With transition-state theory on HSE06-D3(BJ)//r2SCAN+rVV10, we obtain for the reaction OH* + AcOH → OAc* + H2O (AcOH = acetic acid) on SiOCH, modeled as methylated amorphous SiO₂ with 2.8 Si-CH₃ and 1.4 OH per nm² (A = 1.45 nm², P = 10 Pa) (remark: r2SCAN+rVV10 missed its lab check on sticking probabilities; a lower, reacted state exists; one patch of a glass that a learned potential made; the slab may have a lower form) an Arrhenius parameter Ea for the rate constant from the adsorbed state at 250 °C of 0.82 eV, a log10 of the rate constant from the adsorbed state in s⁻¹ at 250 °C of 3.8, a log10 of the reverse rate constant in s⁻¹ at 250 °C of 7.8 and a log10 of the fraction of impinging molecules that react at 250 °C of -6.1.